Computed values

According to SevenNet-l3i5 (machine-learned potential), V<sub>3</sub>GaN in No. 63 has a V/N of 12 Å3/atom.

According to PBEsol, a (101)-oriented surface of BaCaPb in No. 129 (4.4 Å thick film) has an electron affinity of 2.3 eV.

At the HSE06 level, a (10-10)-oriented surface of HgBi<sub>2</sub> in No. 164 (3.9 Å thick film) shows a density of electronic states g(E) within roughly 0.2 eV on either side of the Fermi level of 0.403 states/eV per atom.

At the r2SCAN level, Hf substituting for Ti in TiNb4WC4 in P-1 (1 in 4) shows an energy of substitution of 0.2 eV.